Calculated properties

crystal; symmetry; system; method; remark; work function [eV]; expt.
Mg2Au3Ag4 intermetallic; C2/m, #12; (100) facet, d_slab = 8.7 Å; DFT-PBEsol; -; 4.07; -
lanthanum platinum telluride La3PtTe2; I4/mmm, #139; (100) facet, d_slab = 4.5 Å; DFT-PBEsol; -; 2.79; -
zirconium molybdenum silicide ZrMoSi; Pnma, #62; (001) facet, d_slab = 12.3 Å; optB88-vdW; -; 4.37; -
CaPtGeSi2; I4mm, #107; (100) facet, d_slab = 12.8 Å; DFT-PBEsol; -; 4.17; -
Y3PtPd2In3 intermetallic; P-62m, #189; (10-10) facet, d_slab = 6.6 Å; r2SCAN+SOC; -; 3.16; -
Zr4AgZn; P4/mmm; (110) surface, 4.6 Å film; DFT-HSE06; -; 3.98; -
TiMnIrSn intermetallic; F-43m, #216; (110) facet, d_slab = 8.7 Å; DFT (LDA); -; 4.22; -
palladium platinum germanide PdPt3Ge2; Pmc2_1, #26; (110) facet, d_slab = 9.9 Å; EV93; -; 4.24; -
Sr5Ga2 intermetallic; C2/c, #15; (100) facet, d_slab = 9.0 Å; DFT-r2SCAN; -; 2.39; -
LaPdAuIn intermetallic; R3m, #160; (11-20) facet, d_slab = 9.4 Å; DFT-r2SCAN; -; 3.68; -
BaZnAl3; I-4m2; (100) surface, 11.2 Å film; r2SCAN+SOC; -; 3.48; -
TaPdNiTe3; -; neutral Pd-on-Ni antisite in a sheet, 36-atom cell; AM05; -; 4.41; -
TiMn2Al intermetallic; Fm-3m, #225; (110) facet, d_slab = 10.4 Å; DFT-PBEsol; doubtful; 4.67; -
β-TiCu3; -; (100) facet, d_slab = 6.4 Å; DFT-r2SCAN; -; 4.59; -
TaPtAl; F-43m; (110) surface, 19.1 Å film; MS2; -; 4.36; -
VPd5 intermetallic; Cmmm, #65; (100) facet, d_slab = 7.7 Å; DFT-r2SCAN; -; 4.81; -
LaRuNAs; P4/nmm, #129; (100) facet, d_slab = 6.1 Å; r2SCAN+SOC; -; 3.36; -
TaAsTe; Immm; (100) surface, 7.1 Å film; DFT-r2SCAN; -; 4.97; -
CoPtNi5 intermetallic; R3m, #160; (11-20) facet, d_slab = 3.8 Å; DFT-PBEsol; -; 4.77; -
Fe4Co3; I4/mmm; (100) surface, 4.2 Å film; DFT-HSE06; doubtful: the cells may be in different spin or electronic states, so their differences needn't come from the stated change; 3.71; -
magnesium platinum silicide MgPt2Si2; C2/m, #12; (100) facet, d_slab = 9.9 Å; r2SCAN-L; -; 4.19; -
manganese oxide MnO2; Fd-3m, #227; (001) facet, d_slab = 4.0 Å; DFT-PBEsol; not the ground state; 5.45; MnO2 (β, P42/mnm): work function = 5.38 eV (pyrolytic, n-type, high vacuum after heat treatment)
niobium titanium carbide Nb2Ti3C5; C2/m, #12; (100) facet, d_slab = 4.4 Å; r2SCAN+SOC; -; 4.11; -
CrCoPt2; I4/mmm; (100) surface, 3.7 Å film; DFT (LDA); not the ground state; 5.06; -